Computed values

With r²SCAN+rVV10, we obtain for the (010) surface of SrCuMnTe3 [P21/m] (8.3 Å film) an electronic density of states near the Fermi level (within about 0.2 eV) of 0.318 states/eV per atom, a DOS spin polarization near EF of 96.12 % and a largest on-site spin moment of 4.241 μ_B.

With SG4, we obtain for ScZrS [P4/nmm] an electronic density of states near the Fermi level (within about 0.2 eV) of 0.704 states/eV per atom.

Calculations on the (100) surface of PrRu₂P₂ [I4/mmm] (8.1 Å slab) with BEEF-vdW (remark: doubtful) yield an electronic density of states near the Fermi level (within about 0.2 eV) of 1.724 states/eV per atom.

Calculations on the (101) surface of V₈Ru [I4/mmm] (11.2 Å slab) with BLYP yield an electronic density of states near the Fermi level (within about 0.2 eV) of 1.232 states/eV per atom.

Calculations on the (100) surface of SrCuZnGe₂ [P4/nmm] (6.4 Å slab) with HSE03 (remark: doubtful) yield an electronic density of states near the Fermi level (within about 0.2 eV) of 0.393 states/eV per atom.

With SOGGA, we obtain for the (101̄0) surface of Sc₂PdGa₃ [P6₃/mmc] (9.1 Å slab) an electronic density of states near the Fermi level (within about 0.2 eV) of 0.794 states/eV per atom.

Calculations on MgAu₂Bi [P4/mmm] with HSE06 hybrid DFT yield an electronic density of states near the Fermi level (within about 0.2 eV) of 0.295 states/eV per atom and a ⟨vF⟩ of 10.06 10⁵ m/s.

Calculations on the (110) surface of TaRu₅Si₄ [P4/mmm] (6.2 Å slab) with r²SCAN+D3(BJ)-ATM+SOC yield an electronic density of states near the Fermi level (within about 0.2 eV) of 0.424 states/eV per atom.

With optB86b-vdW, we obtain for MgSc₂Au₂ [P4/mbm] an electronic density of states near the Fermi level (within about 0.2 eV) of 0.863 states/eV per atom.

Calculations on SmCo₂Ge₂ [I4/mmm] with HISS yield an electronic density of states near the Fermi level (within about 0.2 eV) of 0.333 states/eV per atom, a DOS spin polarization near EF of 32.49 % and a largest on-site spin moment of 5.788 μ_B.

Calculations on the (010) surface of Fe2Pt3Al [Cmmm] (11.7 Å film) with r2SCAN meta-GGA yield an electronic density of states near the Fermi level (within about 0.2 eV) of 0.469 states/eV per atom, a DOS spin polarization near EF of -36.22 % and a largest on-site spin moment of 3.312 μ_B.

With WC, we obtain for a (100) film of Ti2RuSi2 (about 9 Å thick (on the ordered crystal's own axes), with Ta for the outermost Ti) an electronic density of states near the Fermi level (within about 0.2 eV) of 0.511 states/eV per atom.